First-principles data

- Sr₂AgAl(1 0 0) in P2₁/m, 11.9 Å film: LDA mean density of states in a window of roughly ±0.2 eV centred on E_F 0.756 states/eV per atom
- TiPdIn in P63/mmc, neutral N interstitial, 36-atom cell: r2SCAN+SOC mean density of states in a window of roughly ±0.4 eV centred on E_F 0.636 states/eV per atom
- ordered HfPtSe₂.₅Te₁.₅ in Pm: LDA mean density of states in a window of roughly ±0.4 eV centred on E_F 0.262 states/eV per atom
- AsOF in Pna2₁, neutral V_O center, 24-atom cell: HSE06+D3(BJ) theoretical max. energy gap near E_F 3.841 eV, theoretical gap between the highest occupied and lowest unoccupied levels 3.841 eV
- Ba₂PtAl₂(112̄0) in R3̄m, 6.4 Å film: LDA mean density of states in a window of roughly ±0.2 eV centred on E_F 0.838 states/eV per atom
- ZrNiBi in F-43m, Fe substituting for Ni, 1 in 8: PBEsol mean density of states in a window of roughly ±0.4 eV centred on E_F 0.586 states/eV per atom
- NbW2AlN4 in P3m1, (11-20) surface, 6.0 Å film: r2SCAN average nearest-neighbour interatomic distance 1.928 angstrom, distance between the top and bottom atomic planes of the slab 5.255 angstrom, closest atom–atom distance 1.811 angstrom
- ordered Ga₀.₅Al₀.₅P₀.₅Sb₀.₅ in Pm: HSE03 theoretical max. energy gap near E_F 0.540 eV, theoretical gap between the highest occupied and lowest unoccupied levels 0.540 eV